Simulation summary

With HSE, we obtain for interstitial H in amorphous In-Mg oxide (In:Mg = 5:1) (mean over sites) (remark: a learned potential made the glass; not checked against measurements; leaves out levels buried in the valence band, so may be too shallow; some of its traps are shallow in r2SCAN, and may ionise in a larger cell) a filled Kohn-Sham defect level relative to the conduction band minimum (charge -1, as a hydroxyl beside two trapped electrons) of -0.67 eV.
With r²SCAN, we obtain for α-Ga2O3 (R-3c) with Ge on 6.25% of the Ga sites (2.6×10²¹ cm⁻³) (periodic array of neutral dopants, at the undoped r2SCAN lattice, no spin-orbit coupling) (remark: not checked against measurements) a Fermi level above the conduction band edge of 1.743 eV.